First-principles data

At the MACE-MPA-0 (machine-learned potential) level, Sn2Ge5C (P3m1) shows a polycrystalline shear modulus in the Voigt-Reuss-Hill approximation of 24.54 GPa, a VRH-averaged elastic modulus E of 64.02 GPa, a second-order elastic constant C11 of 87.32 GPa, a second-order elastic constant C12 of 36.56 GPa, a second-order elastic constant C13 of 33.55 GPa and a second-order elastic constant C33 of 110.5 GPa.

At the GW (G₀W₀@LDA) level, trigonal BaMg₂Bi₂ (P-3m1, trigonal) (uniaxially strained by +2.4% along [0001], zero transverse strain) shows a calculated lowest direct band-gap energy E_dir of 1.072 eV.

At the DFT-LDA level, B1 InN (keeping the ScN lattice) shows a calculated bandgap of 0.90 eV. In the lab, unstrained InN (phase not stated) shows a band gap of 0.7 eV (typical value).

According to r2SCAN meta-GGA, orthorhombic W₂MoSi₆ (C222, orthorhombic) (+1.6% biaxial strain parallel to (100), zero out-of-plane strain) has a nearest-neighbor distance averaged over all atoms of 2.592 Å, a shortest Mo–neighbor distance in the first coordination shell of 2.601 Å and a distance from molybdenum to the furthest atom in its first coordination sphere of 2.722 Å.

At the PBE+D3(BJ) level, W4SSe7 (P3m1) (+1% biaxial strain in the (0001) plane) shows an a of 3.292 Å, a c-axis length of 25.30 Å, a mass per unit volume of 9.232 g/cc, a nearest-neighbor distance averaged over all atoms of 2.519 Å, a shortest S–neighbor distance in the first coordination shell of 2.430 Å and a distance from sulfur to the furthest atom in its first coordination sphere of 2.430 Å.

At the SevenNet-l3i5+D3(BJ) (machine-learned potential) level, hexagonal ordered Na₀.₅Li₀.₅S (P6₃/mmc, hexagonal) shows a bulk elastic modulus of 41 GPa.

At the PBEsol+D3(BJ) level, Ga3PAsSb (P3m1) shows an atomic volume of 23.3 Å³/atom.

According to optB88-vdW, monoclinic InSe (C2/m, monoclinic) has an atomic volume of 28.0 Å³/atom.

At the DFT-LDA level, hexagonal CdZnAsF (P-6m2, hexagonal) (6 GPa) shows a density of states within about 0.2 eV of the Fermi energy of 0.137 states/eV per atom.

At the WC level, monoclinic InAl₂As₂Sb (Cm, monoclinic) (remark: doubtful: it includes the strain energy of another functional's geometry) shows a formation enthalpy of -0.26 eV atom⁻¹.

At the DFT (PBEsol) level, BaSrHf2Pt4Bi4 (R3m) shows a formation enthalpy of -0.72 eV atom⁻¹.

According to DFT (PBE), tetragonal BaSrTiSnO₆ (P4₂/mmc, tetragonal) (remark: doubtful: the cells may differ in a second way, such as a distortion that only some of them made, so their differences needn't come from the stated change) has a ΔE vs. I-4 order of -1.921 meV per atom.